[transition-state theory on PBEsol with r²SCAN+rVV10's prefactor] individual copper adatom on a two-monolayer pseudomorphic tantalum film on Mo(110) (remark: not checked against measurements; the added element's arrangement is assumed): hop frequency per pathway in the easiest direction at 25 °C = 8.3e+06 s⁻¹, hop frequency per pathway in the easiest direction at 100 °C = 9.2e+07 s⁻¹, hop frequency per pathway in the easiest direction at 250 °C = 1.4e+09 s⁻¹, hop frequency per pathway in the easiest direction at 400 °C = 6.4e+09 s⁻¹
[transition-state theory on r²SCAN+rVV10] a single Cu adatom on Rh(100) (remark: this method missed its lab check on barriers; the program warned about an electronic state): hop frequency per pathway in the easiest direction at 25 °C = 28 s⁻¹, hop frequency per pathway in the easiest direction at 100 °C = 4700 s⁻¹, hop frequency per pathway in the easiest direction at 250 °C = 1.6e+06 s⁻¹, hop frequency per pathway in the easiest direction at 400 °C = 4.1e+07 s⁻¹
[transition-state theory on r²SCAN+rVV10 with PBEsol's prefactor] individual copper adatom on a two-monolayer pseudomorphic rhodium film on Ir(111) (remark: not checked against measurements; the program warned about an electronic state; the slab's magnetism may be an artefact; the added element's arrangement is assumed; only a scale, as the barrier is under 3 kT): hop frequency per pathway in the easiest direction at 250 °C = 1.3e+11 s⁻¹, hop frequency per pathway in the easiest direction at 400 °C = 2.3e+11 s⁻¹
[transition-state theory on RPBE with r²SCAN+rVV10's prefactor] Ir/Ta(110) (single adatom, 1.5% biaxial tensile strain) (remark: not checked against measurements): hop frequency per pathway in the easiest direction at 25 °C = 0.12 s⁻¹, hop frequency per pathway in the easiest direction at 100 °C = 49 s⁻¹, hop frequency per pathway in the easiest direction at 250 °C = 46000 s⁻¹, hop frequency per pathway in the easiest direction at 400 °C = 2e+06 s⁻¹